Computed values

At the harmonic transition-state theory on r²SCAN+rVV10//rev-vdW-DF2 level, the reaction H2* + Br* → HBr* + H* on Si-terminated hexagonal MoSi2(10-11) (remark: the same calculation in rev-vdW-DF2 missed its lab check on barriers; DFT didn't follow the whole path) shows a log10 of the reverse rate constant in s⁻¹ at 300 °C, per site at unit coverages of 8.5.

At the harmonic transition-state theory on rev-vdW-DF2 level, the dissociation of adsorbed HCl into adsorbed Cl and H on Rh(111) (remark: this method missed its lab check on barriers; no saddle was found on the path) shows a log10 of the reverse rate constant in s⁻¹ at 300 °C, per site at unit coverages of 1.6 and a reactive sticking coefficient at 300 °C (log10) of 0.0.

At the harmonic transition-state theory on r²SCAN+rVV10//rev-vdW-DF2 level, the reaction chain-C6* → CCCC* + C2* on Al/Sc-terminated Al3Sc(111) (chain-C6: a chain of bare carbon atoms) (remark: the same calculation in rev-vdW-DF2 missed its lab check on barriers; the surface itself rearranges) shows a log10 of the reverse rate constant in s⁻¹ at 300 °C, per site at unit coverages of 2.6.

According to harmonic transition-state theory on rev-vdW-DF2, the reaction Mo(NH)(CO)4* → Mo(CO)4* + NH* on Mo/N-terminated β-Mo2N(001) (remark: this method missed its lab check on barriers; a bond is so stretched that an adsorbate may be little more than its pieces; a ligand is bound by another atom than usual) has a log10 of the reverse rate constant in s⁻¹ at 300 °C, per site at unit coverages of 6.8.

At the harmonic transition-state theory on RPBE//rev-vdW-DF2 level, the reaction Al(N(CH3)2)2* + CoCl2* → Al(N(CH3)2)2Cl* + CoCl* on Al/Co-terminated CoAl(110) (remark: the program warned about an electronic state) shows a log10 of the reverse rate constant in s⁻¹ at 300 °C, per site at unit coverages of 2.0.

At the harmonic transition-state theory on RPBE//rev-vdW-DF2 level, the reaction IrF* → Ir* + F* on Ir(211) precovered with 7.3 CO per nm² (A = 1.09 nm²) (remark: the layer rearranges into a lower form than its reference; the layer has a lower arrangement that the search missed) shows a log10 of the reverse rate constant in s⁻¹ at 300 °C, per site at unit coverages of 10.6.

At the harmonic transition-state theory on optB88-vdW//rev-vdW-DF2 level, the reaction WO2Cl2* + SiI3* → WO2Cl* + SiClI3* on Si-terminated tetragonal WSi2(112) (remark: the same calculation in rev-vdW-DF2 missed its lab check on barriers; an adsorbate has partly split; only an estimate, as no saddle converged; further bonds break past the saddle) shows a log10 of the reverse rate constant in s⁻¹ at 300 °C, per site at unit coverages of 5.2.

According to harmonic transition-state theory on optB88-vdW//rev-vdW-DF2, the reaction Rh(CH3CH(CH2)CH3)F5* + H* → RhF5* + CH3CH(CH3)CH3* on Al/Rh-terminated RhAl(110) (remark: the same calculation in rev-vdW-DF2 missed its lab check on barriers; only an estimate, as no saddle converged; a reactant or product has no intact minimum) has a log10 of the reverse rate constant in s⁻¹ at 300 °C, per site at unit coverages of -14.5.

At the harmonic transition-state theory on RPBE//rev-vdW-DF2 level, the reaction SiHF3* → SiHF2* + F* on Si-terminated PtSi(011) (axes b < a < c) shows a log10 of the reverse rate constant in s⁻¹ at 300 °C, per site at unit coverages of -5.2 and a reactive sticking coefficient at 300 °C (log10) of -14.1.

According to harmonic transition-state theory on RPBE//rev-vdW-DF2, the reaction NH3* + F* → NH2* + HF* on Mo(110) precovered with 10.7 F per nm² (1.12 nm² cell) (remark: an adsorbed state may be short-lived; the layer has a lower arrangement that the search missed; the layer rearranges into a higher form than its reference, and a lower one may exist) has a log10 of the reverse rate constant in s⁻¹ at 300 °C, per site at unit coverages of 9.7.

According to harmonic transition-state theory on RPBE//rev-vdW-DF2, the reaction HCOOH* → HCO* + OH* on Ru(0001) precovered with 1.9 (EtCp) per nm² (A = 1.59 nm²) (remark: an adsorbed state may be short-lived) has a log10 of the reverse rate constant in s⁻¹ at 300 °C, per site at unit coverages of 9.5.

At the harmonic transition-state theory on RPBE//rev-vdW-DF2 level, the reaction Al(CH3CH(CH2)CH3)(Me-amd)* → Al(CH3CH(CH2)CH3)* + Me-amd* on Al-terminated RuAl(100) (Me-amd: N,N'-dimethylacetamidinate) (remark: a lower minimum than the products' lies just after the saddle) shows a log10 of the reverse rate constant in s⁻¹ at 300 °C, per site at unit coverages of 8.6.

At the harmonic transition-state theory on RPBE//rev-vdW-DF2 level, the reaction AlH2(Cp)* → AlH(Cp)* + H* on Al-terminated γ-TiAl(110) (remark: the saddle has no imaginary mode on a rigid slab; the path may not begin at the reactant's pose) shows a log10 of the reverse rate constant in s⁻¹ at 300 °C, per site at unit coverages of 8.1 and a reactive sticking coefficient at 300 °C (log10) of 0.0.

According to harmonic transition-state theory on optB88-vdW//rev-vdW-DF2, the H-transfer step from adsorbed WO(C<sub>2</sub>H<sub>5</sub>)Cl<sub>3</sub> to the W(110) surface, WO(C<sub>2</sub>H<sub>5</sub>)Cl<sub>3</sub>* → WO(C<sub>2</sub>H<sub>4</sub>)Cl<sub>3</sub>* + H* (remark: the same calculation in rev-vdW-DF2 missed its lab check on barriers; a bond is so stretched that an adsorbate may be little more than its pieces) has a log10 of the reverse rate constant in s⁻¹ at 300 °C, per site at unit coverages of 0.7.

According to harmonic transition-state theory on RPBE//rev-vdW-DF2, the F-transfer step from adsorbed CH<sub>3</sub>F to the Cu(111) surface, CH<sub>3</sub>F* → CH<sub>3</sub>* + F* has a log10 of the reverse rate constant in s⁻¹ at 300 °C, per site at unit coverages of 3.6 and a reactive sticking coefficient at 300 °C (log10) of -14.1.

At the harmonic transition-state theory on RPBE//rev-vdW-DF2 level, SiClI(ads) → SiCl(ads) + I(ads) on Ni-terminated δ-Ni<sub>2</sub>Si(100) (axes b < a < c) (remark: the saddle has no imaginary mode on a rigid slab) shows a log10 of the reverse rate constant in s⁻¹ at 300 °C, per site at unit coverages of 5.8.

At the harmonic transition-state theory on rev-vdW-DF2 level, SiI<sub>2</sub>* → SiI* + I* on Ni/Si-terminated NiSi(111) (remark: this method missed its lab check on barriers; the saddle has no imaginary mode on a rigid slab; the surface itself rearranges; the barrier may be too low, as DFT didn't follow the whole path) shows a log10 of the reverse rate constant in s⁻¹ at 300 °C, per site at unit coverages of 4.7 and a reactive sticking coefficient at 300 °C (log10) of 0.0.

According to harmonic transition-state theory on RPBE//rev-vdW-DF2, the reaction HCl* → Cl* + H* on Sc/Si-terminated ScSi(010) (axes c < a < b) (remark: the program warned about an electronic state; probably too high; no saddle, as the path falls straight to the products; a reactant or product has no intact minimum) has a log10 of the reverse rate constant in s⁻¹ at 300 °C, per site at unit coverages of -6.5.

At the harmonic transition-state theory on r²SCAN+rVV10//rev-vdW-DF2 level, the reaction SiFN(CH3)2* → N(CH3)2* + SiF* on Si-terminated C54-TiSi2(111) (remark: the same calculation in rev-vdW-DF2 missed its lab check on barriers; a lower minimum than the products' lies just after the saddle) shows a log10 of the reverse rate constant in s⁻¹ at 300 °C, per site at unit coverages of 9.6.

According to harmonic transition-state theory on r²SCAN+rVV10//rev-vdW-DF2, the reaction SiH2I2* → SiHI2* + H* on Si-terminated NbSi2(10-12) (remark: the same calculation in rev-vdW-DF2 missed its lab check on barriers; it probably has a faster way to split; no saddle, as the path falls straight to the products; further bonds break past the saddle) has a log10 of the reverse rate constant in s⁻¹ at 300 °C, per site at unit coverages of 10.5 and a reactive sticking coefficient at 300 °C (log10) of 0.0.

At the harmonic transition-state theory on rev-vdW-DF2 level, the TiNI<sub>2</sub>* + H* → TiNI* + HI* step on the (100) surface of TiN with mixed N/Ti termination (remark: this method missed its lab check on barriers; a lower minimum than the products' lies just after the saddle; only an estimate, as no saddle converged) shows a log10 of the reverse rate constant in s⁻¹ at 300 °C, per site at unit coverages of 13.1.

According to harmonic transition-state theory on rev-vdW-DF2, Ta(CH<sub>3</sub>)<sub>2</sub>* + H* → Ta(CH<sub>3</sub>)* + CH<sub>4</sub>* on Al-terminated Al<sub>3</sub>Ta(110) (remark: this method missed its lab check on barriers) has a log10 of the reverse rate constant in s⁻¹ at 300 °C, per site at unit coverages of 4.3.

At the harmonic transition-state theory on r²SCAN+rVV10//rev-vdW-DF2 level, Ta(NH<sub>2</sub>)Br<sub>4</sub>(ads) → Ta(NH)Br<sub>4</sub>(ads) + H(ads) on ε-TaN(10-11) (N termination) (remark: the same calculation in rev-vdW-DF2 missed its lab check on barriers; only an estimate, as no saddle converged; a reactant or product has no intact minimum) shows a log10 of the reverse rate constant in s⁻¹ at 300 °C, per site at unit coverages of -5.8.

At the harmonic transition-state theory on r²SCAN+rVV10//rev-vdW-DF2 level, ring ligand loss from adsorbed Ti(cyclo[CCHCHCHCH])Cl<sub>3</sub> to give TiCl<sub>3</sub>* and cyclo[CCHCHCHCH]* on the Al termination of Al<sub>3</sub>Ti(110) (remark: the same calculation in rev-vdW-DF2 missed its lab check on barriers; may include the slab's own magnetism) shows a log10 of the reverse rate constant in s⁻¹ at 300 °C, per site at unit coverages of 10.9.